formula, space group, method, calculated electronic band gap [eV]
Tl₂ZrF₆, P-3m1, DFT-HSE06, 6.0
BaIn₂P₂, R-3m, r2SCAN+D3(BJ), 0.4